* Ga1 Tc2 V1 (Fm-3m, #225): r2SCAN B0 250 GPa
* Sb4Si3S12 (P23): r2SCAN average volume per atom 38.2 Å3/atom
* TlLaF6 (C2): r2SCAN average volume per atom 13.0 Å3/atom
* F6 Ta1 Tl2 (F-43m, #216): r2SCAN largest site-resolved magnetic moment 0.14 μB, magnetization 0.04 T, magnitude of the spin polarization at the Fermi level 99 %, FM stabilisation energy against the most favourable competing order 27 meV per magnetic atom
* Mn2O3 (manganic oxide) (R-3, #148): r2SCAN formation energy per atom -2.07 eV per atom [experiment: Mn2O3 (cubic, Ia-3): formation enthalpy -959 kJ/mol]
* Ge1 Mn1 Ni1 Rh1 (F-43m, #216): r2SCAN average volume per atom 13.0 Å3/atom
* U4Os7Ge6 (Im-3m): r2SCAN net spin moment 0.43 Bohr magnetons per atom
* Fe1 O3 Sb1 (R3m, #160): r²SCAN+U current spin polarization along the optimal direction 0.0 %, largest altermagnetic splitting between spin-up and spin-down bands 0.00 eV, mean altermagnetic spin-splitting energy ⟨ΔE⟩ 0.000 eV
* Ce2 N11 Ti7 (C2/m, #12): PBE shear modulus of elasticity 141.5 GPa, E 351 GPa
* K2 Se5 Tl8 (P1, #1): HSE06 calculated band-gap energy 0.78 eV
* TlTaO3 (R3m): r2SCAN calculated band-gap energy 0.99 eV
* PaRuH3 (Cmcm): r2SCAN average volume per atom 10.2 Å3/atom
* Gd1 O6 Sc1 W1 (P2/c, #13): r²SCAN+U average volume per atom 12.1 Å3/atom
* Ag1 Ca1 Mg1 Sr1 (F-43m, #216): r2SCAN average volume per atom 30.5 Å3/atom
* BeAl2O4 (beryllium aluminium oxide) (Pnma, #62): diffusion Monte Carlo on cohesion (with LDA's fixed nodes, against r²SCAN) ΔE_coh (DMC − DFT) -0.06 eV per atom
* Ba3Co2O6 (I4/mmm): r²SCAN+U net spin moment 0.00 Bohr magnetons per atom
* Li6TeO6 (lithium orthotellurate) (R-3, #148): PBE net spin moment 0.00 Bohr magnetons per atom
* Mg2 O6 Ru1 Sc1 (Pc, #7): r2SCAN energy relative to the most stable decomposition products 38 meV/atom
* O1 Ti9 (C2/m, #12): PBE D_calc 4.64 g/cm³, energy relative to the most stable decomposition products 23 meV/atom, cohesive energy (E_coh) 5.62 eV per atom, density of states at the Fermi level 0.88 per eV per atom
* SbO2F (I4/m): r²SCAN+rVV10 shear modulus of elasticity 23.2 GPa, E 57.1 GPa
* Ba12 Ir2 Mg3 (Immm, #71): r2SCAN formation energy per atom -0.09 eV per atom
* HgWO4 (mercuric tungstate) (C2/c, #15): PBE formation energy per atom -1.55 eV per atom [experiment: formation enthalpy -937 kJ/mol (298 K)]
* AlPO4·H2O (P1, #1): r2SCAN D_calc 2.36 g/cm³, energy relative to the most stable decomposition products 31 meV/atom, cohesive energy (E_coh) 5.11 eV per atom
* C2 Cl4 N4 (P-1, #2): r²SCAN+D4 D_calc 1.93 g/cm³, energy relative to the most stable decomposition products 411 meV/atom
* MnNbS3 (R32): HSE06+D3 largest site-resolved magnetic moment 4.24 μB, magnetization 0.00 T, FM stabilisation energy against the most favourable competing order -105 meV per magnetic atom
* V2O3 (Pbcn): r²SCAN+U D_calc 5.06 g/cm³, energy relative to the most stable decomposition products 38 meV/atom [experiment: V2O3 (R-3c): density 4.87 g/cm³ (293 K)]
* Be4 Co1 Re1 (F-43m, #216): r2SCAN formation energy per atom -0.19 eV per atom
* B2 Cr1 O6 Yb1 (R-3, #148): r²SCAN+U formation energy per atom -2.88 eV per atom
* YBO3 (Pnma): r²SCAN+U net spin moment 0.00 Bohr magnetons per atom
* Cl6 H4 N2 Si3 (P1, #1): r²SCAN+D4 D_calc 1.71 g/cm³, energy relative to the most stable decomposition products 63 meV/atom
* Ba1 P2 (C2221, #20): r²SCAN+rVV10 average volume per atom 29.6 Å3/atom
* MgAuIn (P-62m): PBE D_calc 8.90 g/cm³, energy relative to the most stable decomposition products 30 meV/atom, cohesive energy (E_coh) 2.66 eV per atom, density of states at the Fermi level 0.33 per eV per atom